Computed values

Within PBEsol+DMFT, VS [P6̄m2, No. 187] is found to have a maximum dynamically screened moment of a d shell in the paramagnetic state of 0.259 μ_B, a max. d-shell μ_inst of 1.879 μ_B and a mass enhancement m*/m of 1.308.
Within v2-sregTM, a (110) slab of NbCo₃Al₂ [P4/mmm, No. 123] (slab thickness = 7.8 Å) is found to have a density of states within about 0.2 eV of the Fermi energy of 0.931 states/eV per atom.
Within HSE06+D3(BJ), Ir substituting for In in beta-InSe [P63/mmc] (1 in 16) (remark: doubtful) is found to have a total magnetization of the cell of 0.500 μ_B and a highest spin magnetic moment among all atomic sites of 0.294 μ_B.
A (010) slab of Pd₃Au₄ [Immm, No. 71] (slab thickness = 9.8 Å) was studied in MACE-MPA-0 (machine-learned potential), where its E_surf equals 1.28 J/m^2.
Within r2SCAN-L, Nb_Cr in L12 CrPt₃ [Pm3̄m, No. 221] (1 out of 8) is found to have a density of states within about 0.4 eV of the Fermi energy of 1.041 states/eV per atom, a spin polarisation in the vicinity of the Fermi level of 49.75 % and a highest spin magnetic moment among all atomic sites of 3.104 μ_B.
Within optB86b-vdW, I_S (site 3 of 3) in TiSn₃S₇Se [R3m, No. 160] (1 out of 14) (remark: doubtful: it includes the strain energy of another functional's geometry) is found to have an energy of substitution of -0.09 eV.
Within r²SCAN, V_Al⁰ (2-fold site) in SrNi₂Al₉ [P6/mmm, No. 191] (24 atoms/cell) is found to have a mean radial shift ⟨Δr⟩ of the defect's first neighbours (negative if inward) of 0.003 Å and a maximum host-atom displacement Δr_max of 0.068 Å.
Pb₃CdSSe₃ [Cm, No. 8] was studied in LDA (remark: doubtful: it includes the strain energy of another functional's geometry), where its E_form equals -0.52 eV/atom.
MgN6 [Fddd] was studied in r²SCAN (remark: doubtful: the result may have an error that comes from the set-up or the analysis), where its density equals 1.571 g/cm^3 and its unit-cell parameter c equals 14.74 Å.
Cs₂Rb₂Ag₃AuS₂Se₂ [P1, No. 1] was studied in PET-MAD-S 1.6 (machine-learned potential), where its atomic volume equals 37.0 Å3/atom.
Within WC, ScCoRhSn [Pmmm] is found to have a magnetization M of 0.19 Bohr magnetons per atom.
Within r2SCAN+D3(BJ), ZrTiSnS₆ [P1, No. 1] is found to have a CBM effective mass of 0.73 m0.